Calculated properties

Calculations on BeAl2C2 (P63/mmc) with r2SCAN meta-GGA yield a D_calc of 2.85 g/cm^3, an E_hull (compound itself excluded from the hull) of 132 meV/atom and an E_coh of 5.35 eV/atom.
With r2SCAN meta-GGA, we obtain for cubic Au7Li16K6 (Fm-3m, cubic) a D_calc of 4.48 g/cm^3, an E_hull (compound itself excluded from the hull) of 94 meV/atom, an E_coh of 2.13 eV/atom and a total DOS at the Fermi energy of 0.38 per eV per atom.
Calculations on triclinic Sn12Ir3H (P1, triclinic) (nonmagnetic calculation) with r2SCAN meta-GGA yield a D_calc of 9.33 g/cm^3, an E_coh of 4.04 eV/atom and a total DOS at the Fermi energy of 0.095 per eV per atom.
With r2SCAN+U+rVV10, we obtain for Co(H2PO2)Cl·H2O (Pbca) a D_calc of 2.64 g/cm^3 and an E_hull (compound itself excluded from the hull) of 15 meV/atom.
With r2SCAN meta-GGA, we obtain for D022-Ga3Ti a D_calc of 6.91 g/cm^3, an E_coh of 3.70 eV/atom and a total DOS at the Fermi energy of 0.328 per eV per atom.
Calculations on trigonal Cu2Y4Te3 (P-3m1, trigonal) with r2SCAN meta-GGA yield a D_calc of 6.16 g/cm^3, an E_hull (compound itself excluded from the hull) of 22 meV/atom, an E_coh of 4.57 eV/atom and a total DOS at the Fermi energy of 0.59 per eV per atom.
Calculations on monoclinic CuLiSi2B12 (C2/m, monoclinic) with r2SCAN meta-GGA yield a D_calc of 3.01 g/cm^3, an E_hull (compound itself excluded from the hull) of 30 meV/atom and an E_coh of 5.67 eV/atom.
With r2SCAN+U, we obtain for Magnéli phase Ti6O11 a D_calc of 4.24 g/cm^3 and an E_hull (compound itself excluded from the hull) of 4 meV/atom.
With r2SCAN+rVV10, we obtain for Nb3Mo18Tc4S47 (Cm) a D_calc of 4.93 g/cm^3, an E_hull (compound itself excluded from the hull) of 66 meV/atom and an E_coh of 5.10 eV/atom.
With r2SCAN meta-GGA, we obtain for orthorhombic Sc3As2S (Immm, orthorhombic) a D_calc of 4.47 g/cm^3, an E_hull (compound itself excluded from the hull) of -5 meV/atom, an E_coh of 5.26 eV/atom and a total DOS at the Fermi energy of 0.28 per eV per atom.
With r2SCAN+U+rVV10, we obtain for LiTiV2F15 (R3c) a D_calc of 3.27 g/cm^3 and an E_hull (compound itself excluded from the hull) of 19 meV/atom.
With r2SCAN+D4, we obtain for monoclinic YCI (C2/m, monoclinic) a D_calc of 5.07 g/cm^3, an E_hull (compound itself excluded from the hull) of -13 meV/atom and a total DOS at the Fermi energy of 0.34 per eV per atom.
Calculations on Ca2FeAlO5 (P21/m) with r2SCAN+U yield a D_calc of 3.77 g/cm^3 and an E_hull (compound itself excluded from the hull) of 15 meV/atom. In the lab, Ca2FeAlO5 (celite, Ima2) shows a density of 3.77 g/cm³ (298 K).
Calculations on rhombohedral VZn11O12 (R3, rhombohedral) with r2SCAN meta-GGA yield a D_calc of 5.55 g/cm^3, an E_hull (compound itself excluded from the hull) of 61 meV/atom, an E_coh of 3.94 eV/atom and a total DOS at the Fermi energy of 0.05 per eV per atom.
Calculations on monoclinic SnRbCsTeS2 (C2/m, monoclinic) with r2SCAN+rVV10 yield a D_calc of 3.87 g/cm^3 and an E_coh of 3.30 eV/atom.
Calculations on monoclinic Pb2Hf4C3 (C2/m, monoclinic) (nonmagnetic calculation) with r2SCAN meta-GGA yield a D_calc of 12.34 g/cm^3, an E_coh of 6.77 eV/atom and a total DOS at the Fermi energy of 0.298 per eV per atom.
With r2SCAN+rVV10, we obtain for orthorhombic SnCsCl3 (Pnma, orthorhombic) a D_calc of 3.57 g/cm^3, an E_hull (compound itself excluded from the hull) of 23 meV/atom and an E_coh of 3.34 eV/atom. Measurements on SnCsCl3 (monoclinic, P21/c) find a density of 3.45 g/cm³ (single crystal, directly measured density).
With r2SCAN meta-GGA, we obtain for tetragonal Pt5Ni21Hf5Te10 (I4, tetragonal) a D_calc of 10.12 g/cm^3, an E_hull (compound itself excluded from the hull) of 14 meV/atom, an E_coh of 4.88 eV/atom and a total DOS at the Fermi energy of 0.40 per eV per atom.
With HSEsol, we obtain for monoclinic Bi8Ba7TeCl40 (P2, monoclinic) (nonmagnetic calculation) a D_calc of 3.60 g/cm^3.
With r2SCAN meta-GGA, we obtain for InTaSe3 (Pnma) a D_calc of 6.67 g/cm^3, an E_hull (compound itself excluded from the hull) of 116 meV/atom and an E_coh of 4.31 eV/atom.
Calculations on Hf3CBi2N (R3m) with r2SCAN meta-GGA yield a D_calc of 12.03 g/cm^3, an E_hull (compound itself excluded from the hull) of 51 meV/atom, an E_coh of 6.09 eV/atom and a total DOS at the Fermi energy of 0.33 per eV per atom.
With r2SCAN meta-GGA, we obtain for Y10Ir3Pd27 (I4/m) a D_calc of 10.54 g/cm^3, an E_hull (compound itself excluded from the hull) of 45 meV/atom, an E_coh of 5.15 eV/atom and a total DOS at the Fermi energy of 0.38 per eV per atom.
Calculations on MnAlSi2 (P4/nmm) (no spin) with r2SCAN meta-GGA yield a D_calc of 4.25 g/cm^3, an E_coh of 3.92 eV/atom and a total DOS at the Fermi energy of 0.252 per eV per atom.
With r2SCAN meta-GGA, we obtain for cubic Na3SF (Im-3, cubic) a D_calc of 2.37 g/cm^3, an E_hull (compound itself excluded from the hull) of 43 meV/atom and an E_coh of 3.32 eV/atom.